| Compound | System | Theory | Remark | Electric quadrupole coupling constant C_Q of the O-17 nucleus [MHz] |
|---|---|---|---|---|
| InGaZnO4 with an amorphous structure | O atom (bonded to 1 In and 3 Zn; 3.33 Å from the defect) at an O vacancy (charge 0; the missing O was bonded to 1 In and 3 Zn; nearest metals Zn at 1.6 Å, In at 1.7 Å, Zn at 1.8 Å, Zn at 2.8 Å and Zn at 3.3 Å) | HSE06 on r2SCAN geometries | such values missed their lab check; a learned potential made the glass; includes a lasting rearrangement of the glass; the sign means little, as η is near 1 | -2.54 |